DFT results

Within RS-DDH+SOC, CsTlI2 (R3m) is found to have a computed VBM–CBM gap of 4.23 eV. Within GAM, In5Sb3Se3 (No. 25) is found to have a computed VBM–CBM gap of 0.00 eV. BaPt2In (No. 166) was studied in HSEsol+SOC, where its DOS near E_F (about ±0.2 eV) equals 0.383 states/eV per atom and its Fermi velocity averaged over the Fermi surface equals 5.542 10⁵ m/s. Within DFT-HSE06, MoCu3 (No. 59) is found to have a computed VBM–CBM gap of 0.00 eV. KCuInGaTe4 (No. 82) was studied in DFT-HSE06 (remark: doubtful: it relaxed to a cell whose proportions differ from the given one's by over 8%), where its effective mass of electrons equals 0.12 m0. Within DFT-r2SCAN, Ta2MoCr (Fm-3m) is found to have an average volume per atom of 15.7 Å3/atom. Mo2Fe (No. 164) (pressurized to 2.5 GPa) was studied in DFT-PBEsol, where its magnetization M equals 0.63 μ_B/atom. Within DFT-PBEsol, Ti2RuPtGa2 (P-6m2) is found to have a basal-plane ρλ of 12.94 10⁻¹⁶ Ω m², a (ρλ)_c of 8.755 10⁻¹⁶ Ω m², a ν_VRH of 0.375, a v_L (polycrystal) of 4.988 km s⁻¹, a polycrystalline transverse sound velocity of 2.234 km s⁻¹ and a θ_D from elastic constants of 307.2 K. Within SCAN, Cd5BeS4Se2 (No. 25) (remark: doubtful: it includes the strain energy of another functional's geometry) is found to have an enthalpy of formation of -0.78 eV/atom. Within DFT-r2SCAN, MnIr2 (Cmmm) (+2.4% uniaxial strain along [010]) (remark: doubtful: two programs disagree under PBEsol) is found to have a shortest Ir–neighbor distance in the first coordination shell of 2.662 angstrom. zinc-blende BeS (under uniaxial strain of +2% in the [001] direction, other dimensions fixed) was studied in HSE06+BSE, where its E_b^exc of the direct-exciton ground state equals 0.339 eV, its lowest bright exciton energy equals 6.244 eV and its refractive index n at 589 nm with electron-hole interaction equals 2.498. CaS (No. 194) (-1% strain applied along the [11-20] axis) was studied in DD-PBE0, where its computed VBM–CBM gap equals 3.95 eV. In experiments on unstrained CaS (Fm-3m), the band gap is 4.41 eV.